compound & space group & case & method & result \\
\hline
Sc4Sb3Se & Cmmm & - & LAK & density of states within about 0.2 eV of the Fermi energy 0.290 states/eV per atom \\
CsKTi2O12I2 & C2 & +2.4% biaxial strain in the (001) plane, other dimensions held & HSE06 & mean NN distance 2.013 angstrom; shortest K–neighbor distance in the first coordination shell 2.987 angstrom; distance from potassium to the furthest atom in its first coordination sphere 3.082 angstrom \\